Simulation summary

HSE06+BSE run on α-quartz SiO2 [P3221] finished: Eb (lowest direct exciton) = 1.227 eV, refractive index at 589 nm including excitonic effects = 1.638 [expt.: exciton binding energy = 0.6 eV (α-quartz, single crystal, approximate, absorption edge minus first exciton peak), refractive index = 1.544 (quartz, optical frequencies)]
HSE06+BSE run on TiO2-II [Pbcn] finished: Eb (lowest direct exciton) = 0.439 eV, lowest bright exciton energy = 3.784 eV, refractive index at 589 nm including excitonic effects = 2.653 [expt.: TiO2 (phase not stated): refractive index = 2.72 (powder, at 589 nm, pigment); TiO2 (rutile, P42/mnm): exciton binding energy = 4 meV, or 0.004 eV (1.6 K, approximate, 1s exciton peak below main edge, wavelength-modulated optical absorption)]